Within r2SCAN+U, monoclinic Ti2MnO6 in C2/m, #12 is found to have a largest site-resolved magnetic moment of 2.58 Bohr magnetons, a saturation magnetic polarisation J_s of 0.00 T and an energy by which FM order is favored over the best competing order of -3 meV per magnetic atom.
orthorhombic Pd5TcTi2 in Pmmm, #47 was studied in DFT-r2SCAN (remark: the magnetic order is undecided), where its largest site-resolved magnetic moment equals 0.46 Bohr magnetons, its saturation magnetic polarisation J_s equals 0.00 T, its unsigned degree of spin polarisation at E_F equals 0.00 % and its energy by which FM order is favored over the best competing order equals -4 meV per magnetic atom.
orthorhombic GaPt2Fe3 in Immm, #71 was studied in DFT-r2SCAN, where its largest site-resolved magnetic moment equals 3.16 Bohr magnetons, its saturation magnetic polarisation J_s equals 1.32 T, its unsigned degree of spin polarisation at E_F equals 35 % and its energy by which FM order is favored over the best competing order equals 35 meV per magnetic atom.
monoclinic Bi2Rh3 in C2/m, #12 was studied in r2SCAN+rVV10 (remark: the magnetic order is undecided), where its largest site-resolved magnetic moment equals 0.53 Bohr magnetons, its saturation magnetic polarisation J_s equals 0.00 T and its unsigned degree of spin polarisation at E_F equals 0.00 %.
cubic Ir2Os2Ti3Si in Pn-3m, #224 was studied in DFT-r2SCAN, where its largest site-resolved magnetic moment equals 0.22 Bohr magnetons, its saturation magnetic polarisation J_s equals 0.11 T and its unsigned degree of spin polarisation at E_F equals 29 %.
Within DFT-r2SCAN, Rh4Pd2Pt in R-3m (remark: the magnetic order is undecided) is found to have a largest site-resolved magnetic moment of 0.11 Bohr magnetons, a saturation magnetic polarisation J_s of 0.07 T, an unsigned degree of spin polarisation at E_F of 5 % and an energy by which FM order is favored over the best competing order of 0.0 meV per magnetic atom.
Within DFT-HSE06, orthorhombic CoScGe in Pnma, #62 (remark: the magnetic order is undecided) is found to have a largest site-resolved magnetic moment of 1.79 Bohr magnetons, a saturation magnetic polarisation J_s of 0.00 T and an energy by which FM order is favored over the best competing order of -38 meV per magnetic atom.
Gd16VSi7O40 in P1 was studied in DFT-r2SCAN (remark: the magnetic order is undecided), where its largest site-resolved magnetic moment equals 6.87 Bohr magnetons, its saturation magnetic polarisation J_s equals 0.01 T and its energy by which FM order is favored over the best competing order equals -2 meV per magnetic atom.